With ωB97M-V/SMD//B3LYP-D4, we obtain for the Si-Si bond-breaking attack of HF2⁻(aq) on the SiHF2-SiH3 cluster model of silicon (3 further explicit waters, etchant at 1 mol/L, associative path) (remark: this method missed its lab check) an electronic energy of the reactant complex relative to the separated reactants of -36.2 kJ/mol, an electronic energy of the first transition state relative to the separated reactants (Si-F forms) of -39.2 kJ/mol, an electronic energy of the first intermediate relative to the separated reactants (adduct) of -71.5 kJ/mol, an electronic energy of the second transition state relative to the separated reactants (Si-F forms and H transfer) of -38.8 kJ/mol, an electronic energy of the second intermediate relative to the separated reactants (adduct) of -50.8 kJ/mol and an electronic energy of the third transition state relative to the separated reactants (Si-Si breaks) of -14.5 kJ/mol.